HSE06 on r2SCAN geometries predicts that an O atom (bonded to 2 In and 2 Zn at 2.01 to 2.34 Å) in In-Zn-O in the amorphous phase (In:Zn at. ratio 1:2) (defect-free, quenched sample 5) (remark: such values missed their lab check; a learned potential made the glass) has a ¹⁷O C_Q of -3.96 MHz. RPBE predicts that grain-boundary diffusion of Ge along the (101̄1)[12̄10] symmetric tilt boundary of hcp Ru (remark: the same calculation in r2SCAN missed its lab check) has an Arrhenius activation energy for diffusion along [12̄10], including any point-defect formation term of 3.51 eV, an Arrhenius activation energy for diffusion along [101̄2̄], including any point-defect formation term of 4.13 eV, a minimum activation energy over directions, referenced to bulk diffusion of -0.65 eV and a Q_gb − Q_v + E_seg (minimum over directions, E_seg < 0 for segregation) of -1.29 eV. HSE06 on r2SCAN+rVV10 geometries gives rock salt GaN with Ca on 4.17% of the cation sites and Sn on 4.17% of the cation sites (stress-free, one quasi-random Ga44Ca2Sn2N48 cell) (remark: this method missed its lab check) a calculated band gap E_g (counting any defect levels) of 1.67 eV. r2SCAN molecular dynamics gives the recoil ejection of Hf from the surface of fluorinated m-HfO₂ (001) with bridging F at 7.6 per nm² (kick 25° from the outward normal at a random open azimuth to the Hf atom, which has 4 Hf-O and 2 Hf-F bonds to the surface and lies 1.13 Å below the highest atom, 1.06 nm² cell at 0 K) (remark: not checked against measurements; may be off, as the trajectory didn't conserve energy well; a weaker kick sends it skimming sideways, and might free it in the end; from the kinematics of one elastic head-on hit from behind, so not a sputtering threshold) a He ion energy at which the maximum energy transfer equals the threshold recoil energy of 347 eV, a Ne ion energy at which the maximum energy transfer equals the threshold recoil energy of 81.5 eV, an Ar ion energy at which the maximum energy transfer equals the threshold recoil energy of 49.8 eV, a Kr ion energy at which the maximum energy transfer equals the threshold recoil energy of 34.2 eV, a Xe ion energy at which the maximum energy transfer equals the threshold recoil energy of 30.5 eV and an electron energy at which the maximum energy transfer T_max equals the threshold recoil energy of 1140 keV. r2SCAN+rVV10 gives interstitial W in galena (PbS) (Fm-3m) (remark: the spin is unsure; a lower state may be missing; this charge state isn't settled) a local magnetic moment on the W atom in charge state +5, within its PAW sphere of 0.72 μ_B and a local magnetic moment on the W atom in charge state +4, within its PAW sphere of 1.38 μ_B. binary-encounter-Bethe (BEB) theory on G0W0 levels//ωB97X-D3(BJ) gives gaseous As(NH2)(OtBu)2 (name: aminobis(tert-butoxy)arsine) (remark: not checked against measurements) a Maxwellian-averaged ionization rate coefficient at an electron temperature of 2 eV of 7e-16 m³/s, a Maxwellian-averaged ionization rate coefficient at an electron temperature of 3 eV of 6e-15 m³/s, a Maxwellian-averaged ionization rate coefficient at an electron temperature of 5 eV of 4.1e-14 m³/s and a Maxwellian-averaged ionization rate coefficient at an electron temperature of 10 eV of 2.2e-13 m³/s. PBEsol + harmonic transition-state theory on rescaled r2SCAN geometries and vibrations predicts that Clᵢ diffusion in trigonal niobium subnitride (P3̄1m, No. 162) (at rest Cl takes a site of N and pushes that atom out, in the fastest direction, within the (001) plane) (remark: not checked against measurements; the lowest interstitial has a host atom off its site, which may take a high barrier to reach; in the undisturbed crystal it would dissolve less, bind to vacancies more strongly and perhaps move faster; the small cell strains the saddle, raising its energy; most of the impurity would be trapped at vacancies, so a measured diffusivity would be lower; reaching this path from the most stable site may cost more) has a log10 of the diffusion coefficient in m²/s at 100 °C of -24.0, a log10 of the diffusion coefficient in m²/s at 400 °C of -16.5, a log10 of the diffusion coefficient in m²/s at 800 °C of -13.1, an activation energy for diffusion from the Arrhenius slope at 400 °C of 1.24 eV and a log₁₀ of the diffusivity prefactor in m²/s at 400 °C of -7.3. r2SCAN+rVV10 gives the etch step (*O)SiF3 + HCOOH(g) → *OH + SiF3(OCHO)(g) (HCOOH breaking the last Si-O back bond; once the site has reacted with 2 HF) on α-cristobalite SiO2(101) with 4.9 single silanols per nm² (1.63 nm² cell) (remark: the saddle covers only a later part of the step; the saddle may be that of another motion; so low a frequency is only rough) a lower bound on the magnitude of the TS imaginary frequency of 94 cm-1. r2SCAN predicts that Nb diffusion by exchange with a vacancy in orthorhombic rhodium monosilicide (Pnma, No. 62) (on Rh's site, paired with a vacancy of Rh, axes b < a < c, rich limits set by the pure elements or spontaneous vacancies, ignoring other compounds) (remark: this method missed its lab check; may not be converged with the cell's size; an upper bound; diffusion in real samples may be far faster) has an E_a for diffusion, equilibrium c_v, Rh-rich of 5.47 eV and an E_a for diffusion, equilibrium c_v, Si-rich of 3.78 eV. r2SCAN+rVV10 gives a 3-atom Pd cluster on TiN(111) terminated by a complete O layer at the positions of the next N layer (lowest flat-lying form) (remark: an idealized termination) a smallest Pd-Pd separation within the cluster of 2.60 Å, a min. distance to a surface oxygen atom of 2.07 Å, a sum of the Bader charges of the cluster atoms of 0.76 e, a net Hirshfeld spin moment of the cluster of 0.8 μ_B and a cluster–support adhesion energy, E_adh (gas-phase cluster fixed in the adsorbed geometry as reference, positive for binding) of 2.44 eV. r2SCAN on r2SCAN+rVV10 geometries predicts that a surface Ta atom (bonded to 5 N, and to F of the adsorbate; 0.5 Å below the adsorbate-free surface's top heavy atom) beside reacted CF3 (split into CF2 (on Ta) and F (on Ta)) on bare cubic TaN(100), distorted (coverage 0.65 per nm²) (remark: the thin slab distorts; the surface is metastable, as it has a lower form; other products may be lower) has a net Bader charge of the tantalum atom in the ground state of 2.17 e and a Bader charge of Ta with the core hole (hole charge included) of 1.67 e. transition-state theory on r2SCAN+rVV10 with PBEsol's prefactor predicts that a single Co atom adsorbed on a pseudomorphic Ir bilayer on Rh(111) (remark: not checked against measurements; the program warned about an electronic state; the slab's magnetism may be an artefact; the added element's arrangement is assumed) has a hop frequency per pathway in the easiest direction at 25 °C of 1.8e+09 s⁻¹, a hop frequency per pathway in the easiest direction at 100 °C of 8e+09 s⁻¹, a hop frequency per pathway in the easiest direction at 250 °C of 4.5e+10 s⁻¹ and a hop frequency per pathway in the easiest direction at 400 °C of 1.2e+11 s⁻¹.